Compound & Symmetry & System & Theory & Remark & Result \\
\hline
GeCrTe3 & - & two-dimensional (2D) nanosheet & revPBE & - & net magnetic moment 0.6 μB per atom \\
MgCdZnO3 & P-3m1 & - & DFT-PBEsol & - & lattice constant a 3.098 Å; lattice constant c 15.40 Å; density 6.491 g/cm³; mean distance to the nearest neighbour 2.166 Å; shortest distance from Zn to its first shell of neighbours 2.139 Å; longest distance from Zn to its first shell of neighbours 2.167 Å \\
PbSnCO & P3m1, #156 & - & DFT-PBE & doubtful: it includes the strain energy of another functional's geometry & formation energy 0.1 eV per atom \\
PbCuSe2 & P4/mmm, #123 & - & DFT-PBEsol & - & density of states within about 0.2 eV of the Fermi level 0.556 states/eV per atom; mean Fermi velocity 5.472 10⁵ m/s \\